Simulation summary

DFT (r2SCAN) predicts that Y2CoPdGe4 (Amm2) has a Ge 4s orbital occupancy per atom of 1.4, a centroid of the occupied Ge 4s PDOS (EF = 0) of -9.16 eV, a Ge 4p orbital occupancy per atom of 2.9 and a centroid of the occupied Ge 4p PDOS (EF = 0) of -3.51 eV. DFT (r2SCAN) gives CaPd8Cu4 (I4/mmm) a Pd 4d orbital occupancy per atom of 9.5, a centroid of the occupied Pd 4d PDOS (EF = 0) of -2.35 eV, a Cu 3d orbital occupancy per atom of 9.8 and a centroid of the occupied Cu 3d PDOS (EF = 0) of -2.24 eV. r2SCAN+U predicts that CsCeCl4 (Cmcm) has a Cs 5p orbital occupancy per atom of 6.0, a centroid of the occupied Cs 5p PDOS (E_VBM = 0) of -7.56 eV, a Ce 5d orbital occupancy per atom of 1.5, a Ce 4f orbital occupancy per atom of 1.2, a centroid of the occupied Ce 4f PDOS (E_VBM = 0) of -0.19 eV and a Cl 3p orbital occupancy per atom of 5.5. DFT (r2SCAN) predicts that Mg5Rh6P (Immm) has a Rh 4d orbital occupancy per atom of 8.7, a centroid of the occupied Rh 4d PDOS (EF = 0) of -2.25 eV, a P 3p orbital occupancy per atom of 3.5 and a centroid of the occupied P 3p PDOS (EF = 0) of -5.22 eV. DFT (r2SCAN) gives PdPtCuIn (I-4m2) a Pd 4d orbital occupancy per atom of 9.4, a centroid of the occupied Pd 4d PDOS (EF = 0) of -3.12 eV, a Pt 5d orbital occupancy per atom of 9.1, a centroid of the occupied Pt 5d PDOS (EF = 0) of -3.25 eV, a Cu 3d orbital occupancy per atom of 9.8 and a centroid of the occupied Cu 3d PDOS (EF = 0) of -2.50 eV. DFT (r2SCAN) gives YInO3 (Pnma) an O 2p orbital occupancy per atom of 5.0 and a centroid of the occupied O 2p PDOS (E_VBM = 0) of -1.74 eV. DFT (r2SCAN) predicts that YbHfRh2 (P4/mmm) has an Yb 5d orbital occupancy per atom of 1.9, a centroid of the occupied Yb 5d PDOS (EF = 0) of -2.67 eV, an Yb 4f orbital occupancy per atom of 13.6, a centroid of the occupied Yb 4f PDOS (EF = 0) of -0.72 eV, a Hf 5d orbital occupancy per atom of 2.8 and a centroid of the occupied Hf 5d PDOS (EF = 0) of -3.31 eV. DFT (r2SCAN) predicts that RbCON4H (P-1) has a N 2p orbital occupancy per atom of 3.4, a centroid of the occupied N 2p PDOS (E_VBM = 0) of -4.72 eV, a H 1s orbital occupancy per atom of 0.5 and a centroid of the occupied H 1s PDOS (E_VBM = 0) of -8.96 eV. DFT (r2SCAN) gives CsRb2Pb2F7 (C2/m) a Cs 5p orbital occupancy per atom of 5.9, a centroid of the occupied Cs 5p PDOS (E_VBM = 0) of -7.55 eV, a Rb 4p orbital occupancy per atom of 6.0, a centroid of the occupied Rb 4p PDOS (E_VBM = 0) of -10.00 eV, a Pb 6s orbital occupancy per atom of 1.8 and a centroid of the occupied Pb 6s PDOS (E_VBM = 0) of -5.34 eV. DFT (r2SCAN) predicts that GdRuSi (P4/nmm) has a Si 3p orbital occupancy per atom of 2.8 and a centroid of the occupied Si 3p PDOS (EF = 0) of -3.28 eV. DFT (r2SCAN) gives Y4Ni2InSi4 (C2/m) an In 5p orbital occupancy per atom of 2.1, a centroid of the occupied In 5p PDOS (EF = 0) of -2.79 eV, a Si 3p orbital occupancy per atom of 3.0 and a centroid of the occupied Si 3p PDOS (EF = 0) of -2.94 eV. DFT (r2SCAN) predicts that YPdAsO (P4/nmm) has an As 4p orbital occupancy per atom of 3.6, a centroid of the occupied As 4p PDOS (EF = 0) of -3.87 eV, an O 2p orbital occupancy per atom of 4.9 and a centroid of the occupied O 2p PDOS (EF = 0) of -4.62 eV. r2SCAN+rVV10 predicts that Sc4Te5Se (C2/m) has a Sc 3d orbital occupancy per atom of 1.7, a centroid of the occupied Sc 3d PDOS (EF = 0) of -2.57 eV, a Te 5s orbital occupancy per atom of 1.8, a centroid of the occupied Te 5s PDOS (EF = 0) of -10.78 eV, a Te 5p orbital occupancy per atom of 4.6 and a centroid of the occupied Te 5p PDOS (EF = 0) of -2.30 eV. r2SCAN+U gives Ag2CuP4O12 (C2/c) an O 2p orbital occupancy per atom of 4.9 and a centroid of the occupied O 2p PDOS (E_VBM = 0) of -4.49 eV. DFT (r2SCAN) predicts that ScPt2ZnGa2 (P-3m1) has a Sc 3d orbital occupancy per atom of 1.9, a centroid of the occupied Sc 3d PDOS (EF = 0) of -2.60 eV, a Pt 5d orbital occupancy per atom of 9.0, a centroid of the occupied Pt 5d PDOS (EF = 0) of -3.85 eV, a Zn 3d orbital occupancy per atom of 10 and a centroid of the occupied Zn 3d PDOS (EF = 0) of -7.83 eV. r2SCAN+U predicts that KPb2CeBr8 (P2/m) has a K 3p orbital occupancy per atom of 6.0, a centroid of the occupied K 3p PDOS (E_VBM = 0) of -12.70 eV, a Pb 6s orbital occupancy per atom of 2.0, a centroid of the occupied Pb 6s PDOS (E_VBM = 0) of -7.10 eV, a Pb 6p orbital occupancy per atom of 1.3 and a Ce 5d orbital occupancy per atom of 1.6. DFT (r2SCAN) gives Ca2IrB10 (Pbam) an Ir 5d orbital occupancy per atom of 7.7, a centroid of the occupied Ir 5d PDOS (EF = 0) of -2.83 eV, a B 2p orbital occupancy per atom of 2.6 and a centroid of the occupied B 2p PDOS (EF = 0) of -4.12 eV. r2SCAN+rVV10 predicts that C9H8Br2O (P2_1/c) has a C 2p orbital occupancy per atom of 2.7, a centroid of the occupied C 2p PDOS (E_VBM = 0) of -4.65 eV, a H 1s orbital occupancy per atom of 0.6, a centroid of the occupied H 1s PDOS (E_VBM = 0) of -5.59 eV, an O 2p orbital occupancy per atom of 4.7 and a centroid of the occupied O 2p PDOS (E_VBM = 0) of -4.02 eV. DFT (r2SCAN) predicts that Ti6RhGe2 (P-62m) has a Ti 3d orbital occupancy per atom of 2.9, a centroid of the occupied Ti 3d PDOS (EF = 0) of -1.45 eV, a Rh 4d orbital occupancy per atom of 8.2, a centroid of the occupied Rh 4d PDOS (EF = 0) of -3.51 eV, a Ge 4s orbital occupancy per atom of 1.4 and a centroid of the occupied Ge 4s PDOS (EF = 0) of -9.02 eV. DFT (r2SCAN) gives Ca2GeSi (Amm2) a Ge 4s orbital occupancy per atom of 1.6, a centroid of the occupied Ge 4s PDOS (EF = 0) of -8.87 eV, a Ge 4p orbital occupancy per atom of 3.6, a centroid of the occupied Ge 4p PDOS (EF = 0) of -2.83 eV, a Si 3p orbital occupancy per atom of 3.6 and a centroid of the occupied Si 3p PDOS (EF = 0) of -2.71 eV. DFT (r2SCAN) gives PbBeF4 (I4_1/amd) a Pb 6s orbital occupancy per atom of 1.9, a centroid of the occupied Pb 6s PDOS (E_VBM = 0) of -3.76 eV, a Pb 6p orbital occupancy per atom of 0.6, a centroid of the occupied Pb 6p PDOS (E_VBM = 0) of -3.44 eV, a F 2p orbital occupancy per atom of 5.6 and a centroid of the occupied F 2p PDOS (E_VBM = 0) of -2.55 eV. DFT (r2SCAN) gives CaLa4Cu6S10 (P-1) a La 5d orbital occupancy per atom of 1.8, a La 4f orbital occupancy per atom of 0.2, a centroid of the occupied La 4f PDOS (E_VBM = 0) of -1.96 eV, a Cu 3d orbital occupancy per atom of 9.7, a centroid of the occupied Cu 3d PDOS (E_VBM = 0) of -2.05 eV and a S 3p orbital occupancy per atom of 4.9. r2SCAN+rVV10 gives K6Na3AlSb4 (P6_3/mmc) a K 3p orbital occupancy per atom of 6.0, a centroid of the occupied K 3p PDOS (E_VBM = 0) of -14.72 eV, an Al 3p orbital occupancy per atom of 2.2, a Sb 5s orbital occupancy per atom of 1.7, a centroid of the occupied Sb 5s PDOS (E_VBM = 0) of -7.97 eV and a Sb 5p orbital occupancy per atom of 4.5. DFT (r2SCAN) gives MgF2 (Imma) a F 2p orbital occupancy per atom of 5.9 and a centroid of the occupied F 2p PDOS (E_VBM = 0) of -1.15 eV. r2SCAN+rVV10 predicts that Rb6Pd3Br4Cl8 (Amm2) has a Rb 4p orbital occupancy per atom of 6.0, a centroid of the occupied Rb 4p PDOS (E_VBM = 0) of -9.39 eV, a Pd 4d orbital occupancy per atom of 8.8, a centroid of the occupied Pd 4d PDOS (E_VBM = 0) of -1.54 eV, a Br 4p orbital occupancy per atom of 5.5 and a centroid of the occupied Br 4p PDOS (E_VBM = 0) of -1.75 eV. DFT (r2SCAN) predicts that Sc3ZrSn2N2 (P3m1) has a Sc 3d orbital occupancy per atom of 1.7, a centroid of the occupied Sc 3d PDOS (EF = 0) of -2.69 eV, a Zr 4d orbital occupancy per atom of 2.9, a centroid of the occupied Zr 4d PDOS (EF = 0) of -2.67 eV, a Sn 5s orbital occupancy per atom of 1.5 and a centroid of the occupied Sn 5s PDOS (EF = 0) of -7.57 eV. r2SCAN+rVV10 gives MgSb (Pbca) a Sb 5s orbital occupancy per atom of 1.8, a centroid of the occupied Sb 5s PDOS (E_VBM = 0) of -9.29 eV, a Sb 5p orbital occupancy per atom of 4.3 and a centroid of the occupied Sb 5p PDOS (E_VBM = 0) of -2.50 eV. r2SCAN+rVV10 predicts that Sn2OF2 (C2/m) has a Sn 5s orbital occupancy per atom of 1.6, a centroid of the occupied Sn 5s PDOS (E_VBM = 0) of -4.04 eV, a Sn 5p orbital occupancy per atom of 1.1, a centroid of the occupied Sn 5p PDOS (E_VBM = 0) of -3.36 eV, an O 2p orbital occupancy per atom of 5.0 and a centroid of the occupied O 2p PDOS (E_VBM = 0) of -3.65 eV. r2SCAN+rVV10 predicts that Rb2FeCrSe4 (Fddd) has a Se 4p orbital occupancy per atom of 4.8 and a centroid of the occupied Se 4p PDOS (E_VBM = 0) of -2.55 eV. DFT (r2SCAN) gives KBOF2 (P2_1/c) a K 3p orbital occupancy per atom of 6.0, a centroid of the occupied K 3p PDOS (E_VBM = 0) of -10.73 eV, a B 2p orbital occupancy per atom of 0.9, a centroid of the occupied B 2p PDOS (E_VBM = 0) of -5.22 eV, an O 2p orbital occupancy per atom of 5.0 and a centroid of the occupied O 2p PDOS (E_VBM = 0) of -2.18 eV. DFT (r2SCAN) gives CaC2O2N2 (R3c) a C 2p orbital occupancy per atom of 1.7, a centroid of the occupied C 2p PDOS (E_VBM = 0) of -6.29 eV, an O 2p orbital occupancy per atom of 4.9, a centroid of the occupied O 2p PDOS (E_VBM = 0) of -3.01 eV, a N 2p orbital occupancy per atom of 3.9 and a centroid of the occupied N 2p PDOS (E_VBM = 0) of -3.43 eV. DFT (r2SCAN) gives Hf6CoSb2 (P-62m) a Sb 5p orbital occupancy per atom of 3.6 and a centroid of the occupied Sb 5p PDOS (EF = 0) of -3.94 eV.